Calculated properties

Formula  Symmetry  Theory  Formation energy per atom [eV/atom]  expt.
CaMnSiO5  No. 15  r²SCAN  -2.80  -
CaBe2As2  No. 164  r²SCAN  -0.76  -
Li2BaSrGa2N4  No. 4  r²SCAN  -0.68  -
Cu2Mo3Se4  No. 2  r²SCAN  -0.46  -
Re8OsSiAs20  No. 12  r2SCAN+rVV10  -0.12  -
Bi2O3  No. 13  r2SCAN+D4  -1.31  Bi2O3 (P21/c): formation enthalpy = -573.9 kJ/mol, or -1.19 eV/atom
Mg5PtV12O36  No. 2  r²SCAN  -2.55  -
NiMn3Ge4O16  No. 71  r2SCAN+U  -1.71  -
NbTe2  No. 9  r2SCAN+D4  -0.54  -
Mn8PdSi15O40  No. 2  r2SCAN+U  -2.67  -
BeSe  Pmmn  r²SCAN  -0.90  -
AgB3O5  No. 19  HSE  -2.10  -
KIrO2  No. 166  r²SCAN  -1.13  -
Sr2HgO3  R-3m  r2SCAN+rVV10  -2.26  -
Ca8AuB5N10  No. 123  r²SCAN  -1.20  -
Cs2TiW2TeO12  C2/m  HSE  -2.10  -